Computed values

bare (100) face of TiN, CF3COOH adsorbed, 1.16 nm² cell by r2SCAN+rVV10 (remark: not checked against measurements) => adsorption energy for molecular (undissociated) adsorption, negative if favorable -1.70 eV
amorphous gallium-zinc oxide (1:5 Ga:Zn), Zn atom (neighbours O at 1.96, 1.97, 1.99 and 2.07 Å; H at 1.73 Å; nearest metal Zn at 2.93 Å; 1.73 Å from the defect) at interstitial H (charge 0; as H on metal; nearest metals Zn at 1.7 Å, Zn at 1.8 Å, Zn at 2.4 Å, Zn at 2.7 Å and Zn at 3.4 Å) by LAK on r2SCAN geometries (remark: a learned potential made the glass; the structure isn't a minimum in HSE06; this form is never the stable one in HSE06) => atomic s spin population ρ$_{s}$ in the PAW sphere -0.014 electrons, p contribution to the atom's net spin in its projector augmented-wave (PAW) sphere -0.005 electrons, on-site d spin population (PAW sphere) 0.101 electrons
Ti-doped tetragonal Hf$_{0.5}$Zr$_{0.5}$O$_{2}$ (P42/nmc) with 6.25% of the cation sites substituted, clamped to the polar phase's (111) plane at +3% biaxial strain, in its own lowest orientation, one quasi-random Hf15Zr15Ti2O64 cell by HSE06 on r2SCAN+rVV10 geometries (remark: not checked against measurements; the tetragonal cell is distorted, and is tetragonal only on average) => calculated bandgap (counting any defect levels) 5.0 eV
plasma-free, thermal ALD of TiSi$_{2}$ on the Si-terminated (111) face of its C54 polymorph, dosing TiBr$_{4}$ before SiH$_{3}$CH$_{3}$, doses: 10 Pa for 2 s then 100 Pa for 10 s, with 5 s purges by a mean-field microkinetic model on optB88-vdW//rev-vdW-DF2 (worse than guessing on published processes) (remark: this model missed its lab check; saturation is unsure, as dense layers rebuild the surface; no growth of TiSi2, with solid SiC favoured; that may be false, as this functional puts deposition too far uphill; not yet steady) => net growth per cycle (GPC) of Si at 100 °C 0.00 atoms/nm², net growth per cycle (GPC) of Ti at 100 °C 0.00 atoms/nm²